DFT results

* C2 N1 Re2 Ta2 (P63/mmc, no. 194), rich: C: r2SCAN surface energy of the easiest face's energetically favored termination at the upper limit of the C chemical potential 3.05 J/m2, WF of the most easily formed facet in its most stable termination at the carbon-rich chemical potential limit 4.60 eV
* WRe3C2 (P-6m2), rich: C: r2SCAN surface energy of the easiest face's energetically favored termination at the upper limit of the C chemical potential 3.28 J/m2, WF of the most easily formed facet in its most stable termination at the carbon-rich chemical potential limit 4.68 eV